First-principles data

We ran DFT (r2SCAN) on interstitial Fe (Fe_i) diffusion in 4H-SiC (P6_3mc) (path: the lowest for long-range travel within one plane, charge 0) (remark: a rival form or path lies close; the supercell may bias an open shell's anisotropy; a doubtful electronic state; not checked against measurements) and found that its migration barrier at a hydrostatic volumetric strain of -1.5% is 2.226 eV, its migration barrier at a hydrostatic volumetric strain of +1.5% is 2.002 eV, its hopping barrier for (001) biaxial strain of +2% is 1.875 eV, its minimum hopping barrier among orientations at ε = -1% under uniaxial stress σ ∥ [100] is 2.085 eV and its minimum hopping barrier among orientations at ε = +1% under uniaxial stress σ ∥ [100] is 2.001 eV. We ran ωB97M-V/SMD//B3LYP-D4 with no outer waters on the aqueous conversion of [Zr(C2O4)(H2O)6]²⁺ (dodecahedral, singlet, ligand bound by 2 carboxyl O) to [Zr(C2HO4)(OH)(H2O)4]²⁺ (pentagonal bipyramidal, singlet, ligand bound by 2 carboxyl O, protonated at carboxyl O) (balanced by liquid water; ligand, in any protonation state: oxalate) (remark: not checked against measurements) and found that its change in standard Gibbs free energy at 25 °C is 25.1 kJ mol⁻¹. When the reaction Ru(chd)(CO)* → Ru(CO)* + chd* on Ru(0001) (chd: 1,3-cyclohexadiene) is calculated with optB88-vdW//rev-vdW-DF2 (remark: the same calculation in rev-vdW-DF2 missed its lab check; close to its periodic image, so may depend on the cell's size; DFT didn't follow the whole path), the forward activation barrier from the adsorbed reactant is 0.76 eV. We ran B3LYP-D4/C-PCM on the second transition state in the aqueous cleavage of the Si-O bond of Si(OSiH3)2(NH2)-OSiH3 (a cluster model of silicon oxynitride) by F⁻ (3 further explicit waters, etchant at 1 mol/L, associative path; at this point: Si-O breaks) and found that its length of the Si–O bond to the leaving group is 2.533 Å and its magnitude of the unstable-mode frequency is 85 1/cm. We ran DFT (LDA) on Hf0.5Zr0.5O2 + 3.12 at.% Mg (cation basis), orthorhombic Pbca, antipolar, with 1.56% of O sites empty to balance the dopant charge (lattice-matched to the polar phase's (111) plane under +2% biaxial strain, own minimum-energy orientation, cation disorder from a single Zr16Hf15MgO63 SQS) (remark: not checked against measurements) and found that its energy relative to the polar orthorhombic Pca2_1 film is -2.1 meV per formula unit. When the dissociation of Si(CH3)3(OC(CH3)(CHC(CH3)(O)))* into acac* and Si(CH3)3* on the Mo(110) surface (acac: acetylacetonate) is calculated with optB88-vdW//rev-vdW-DF2 (remark: the same calculation in rev-vdW-DF2 missed its lab check; it probably has a faster way to split), the forward activation barrier from the adsorbed reactant is 0.71 eV and the Ea,app (from the gas-phase reactant) is -2.69 eV. When the reaction C6H13S* + H2O → HexSH + OH* at a full inhibitor layer of hexanethiol (bound by HexSH + OH* → C6H13S* + H2O; 4.2 per nm²) on amorphous HfO2 with 6.7 OH/nm² (simulation cell cross-section 1.19 nm²) is calculated with ωB97M-V//r2SCAN+rVV10 (remark: r2SCAN+rVV10 missed its lab check on layers' densities and losses; one patch of a glass that a learned potential made), the activation energy Ea referenced to the adsorbed state is 1.20 eV, the transition-state energy referenced to the reactants at infinite separation is 0.42 eV, the reaction energy from the separated reactants to the adsorbed products is 0.30 eV, the energy of the separated products relative to the separated reactants is 0.59 eV and the byproduct desorption energy, E_des is 0.29 eV. When polar orthorhombic (Pca21) ZrO2 with Mg on 3.12% of the cation sites and compensating vacancies on 1.56% of the O sites ((001) film at -3% biaxial strain, one quasi-random Zr31MgO63 cell, uniform polarization reversal with oxygen crossing the cation planes, through Pbcm) is calculated with r2SCAN+rVV10 (remark: this method missed its lab check; real films switch at far lower fields), the intrinsic coercive field from the maximum slope of the switching path, forward is 14.6 MV/cm and the intrinsic Ec from the steepest slope of the path (backward) is 15.4 MV/cm. When Ag on the Sn site in rutile SnO2 (most stable configuration of each charge state) is calculated with DD-r2SCAN (remark: not checked against measurements), the relaxation volume at charge +1, Fermi level at the top of the valence band is -3.7 Å^3, the defect relaxation volume in charge state +1 at EF = E_CBM is 4.9 Å^3, the formation energy shift per percent of tensile biaxial (001) strain, q = +1, at EF = EV is 82 meV/% and the strain derivative of the defect formation energy under uniaxial tension along [100], charge state +1, Fermi level at the VBM is 16 meV/%. When the reaction Sc(MeCp)2* → Sc(cyclo[C(CH2)CHCHCHCH])(MeCp)* + H* on Sc/Si-terminated ScSi(010) (axes c < a < b) is calculated with r2SCAN+rVV10//rev-vdW-DF2 (remark: this method puts whole depositions too far uphill), the ΔE of reaction with adsorbates at infinite separation is 0.05 eV. We ran DFT (PBEsol) on the band of the rock of SiH2 bonded to I and O (mixed with the twist of SiH2 bonded to I and O; skeletal bend at SiH2 bonded to I and O; one mode per cell) at the reacting site after the step O-H* + SiH2I2 → O-SiH2I* + HI on α-cristobalite SiO2(101) slab bearing 4.9 single silanols (≡Si-OH) per square nanometer of surface (supercell cross-section 1.6 nm²) (remark: not checked against measurements; the product may have lower forms) and found that its IR intensity per cell from the dynamic dipole normal to the surface is 2.5 km/mol. When gaseous AsI2 (name: arsenic diiodide) is calculated with CCSD(T)//ωB97X-D3(BJ) (remark: not checked against measurements; a ground state's spin is unsure), the EA_adiab is 2.13 eV. We ran HSE06 on r2SCAN geometries on an H atom (neighbours Ga at 1.57 Å (which has 4 O); nearest O at 2.47 and 2.63 Å) at an O vacancy holding one H (charge 0; as H on metal; the missing O was bonded to 2 Ga; nearest metals Ga at 1.8 Å, Ga at 2.5 Å, Zn at 2.7 Å, Ga at 2.8 Å and Zn at 3.0 Å) in amorphous In-Ga-Zn oxide (In:Ga:Zn = 1:4:1) (remark: not checked against measurements; a learned potential made the glass; this form is never the stable one in HSE06) and found that its A_iso(¹H) is 6.4 MHz, its A_min(¹H) (hyperfine principal value of smallest magnitude) is 4.8 MHz, its ¹H A-tensor principal value (middle by absolute value) is 5.0 MHz and its principal ¹H hyperfine coupling constant of greatest magnitude is 9.3 MHz. We ran hybrid DFT (HSE06) on an Ag interstitial in alpha-Al2O3 (ground-state configuration along the migration path) (remark: a rival form or path lies close; not checked against measurements) and found that its relaxation volume at charge +1, Fermi level at the top of the valence band is 22.5 Å^3 and its defect relaxation volume in charge state +1 at EF = E_CBM is 30.7 Å^3. We ran r2SCAN+rVV10 on one Al adatom on unsupported graphene with one missing C atom, under 4% biaxial tension (remark: this method missed its lab check) and found that its Eb at the lowest-energy site, relative to the free atom (positive = bound) is 7.01 eV, its saddle-point energy for permeation relative to the free atom is -6.98 eV, its energy of the Al atom at its global minimum site, bulk Al as reference is -3.28 eV, its saddle-point energy for Al permeation through the sheet, relative to bulk Al is -3.24 eV, its energy of the most strongly bound site measured from the adatom state on the pristine sheet is -5.62 eV and its energy relative to an adatom on the pristine sheet at the transition state for passing through is -5.58 eV. We ran r2SCAN+rVV10 on layered hexagonal GaN co-doped with 16.7 cat% Ca and 16.7 cat% Ti, held flat (σ = 0, single SQS configuration, Ga32Ca8Ti8N48) and found that its effective coordination number of gallium is 3.8, its mean bond length of gallium atoms is 1.984 Å, its effective coordination number of calcium is 4.8, its mean bond length of calcium atoms is 2.277 Å, its effective coordination number of titanium is 4.1 and its mean bond length of titanium atoms is 1.976 Å.